{"compound": "rhombohedral LiBrF2", "space_group": "R-3m", "method": "PET-MAD-S 1.6 (machine-learned potential)", "remark": "doubtful: the cell is unstable against strain in DFT", "elastic constant C11 [GPa]": 40.79, "elastic constant C12 [GPa]": 23.20, "elastic constant C13 [GPa]": 20.80, "elastic constant C33 [GPa]": 139.8, "elastic constant C44 [GPa]": -14.11}
{"compound": "MgPd2In3", "space_group": "P6/mmm", "method": "PET-OMat-S (machine-learned potential)", "elastic constant C11 [GPa]": 62.30, "elastic constant C12 [GPa]": 74.18, "elastic constant C13 [GPa]": 61.88, "elastic constant C33 [GPa]": 155.7, "elastic constant C44 [GPa]": 29.57}
{"compound": "tetragonal Pt2Cu2Ti", "space_group": "I4/mmm", "method": "PBEsol", "remark": "doubtful: the cell is unstable against strain in DFT", "elastic constant C11 [GPa]": 166.4, "elastic constant C12 [GPa]": 229.4, "elastic constant C13 [GPa]": 171.6, "elastic constant C33 [GPa]": 361.1, "elastic constant C44 [GPa]": 99.07}
{"compound": "cubic PbIrScMg", "space_group": "F-43m", "method": "MACE-MPA-0 (machine-learned potential)", "elastic constant C11 [GPa]": 89.03, "elastic constant C12 [GPa]": 107.5, "elastic constant C44 [GPa]": -5.89}